First-principles data

Q: What does DFT-PBEsol give for SnGe9 in Imm2, No. 44?
A: The formation energy per atom is 0.02 eV atom⁻¹.

Task: estimate the rev-vdW-DF2 result for SnTiMoSe6 in Cm, No. 8.
Answer: formation energy per atom -0.61 eV atom⁻¹

Task: estimate the PET-OMat-S (machine-learned potential) result for ErScC4 in Pmmm, No. 47.
Answer: formation energy per atom 0.08 eV atom⁻¹

Task: estimate the DFT-r2SCAN result for TaIrCo2 in P4/mmm.
Answer: formation energy per atom -0.31 eV atom⁻¹

Task: estimate the DFT-PBEsol result for ScIn3O6 in P-3m1, No. 164.
Answer: formation energy per atom -2.06 eV atom⁻¹

Task: estimate the DFT-r2SCAN result for HgSnSeTe in Ima2, No. 46.
Answer: formation energy per atom -0.13 eV atom⁻¹

Task: estimate the PET-OMAD-S (machine-learned potential) result for In2AsSb in P-4m2, No. 115.
Answer: formation energy per atom 0.02 eV atom⁻¹

Task: estimate the DFT-r2SCAN result for wurtzite SiGe in P6_3mc, No. 186 (remark: doubtful: it includes the strain energy of another functional's geometry).
Answer: formation energy per atom 0.03 eV atom⁻¹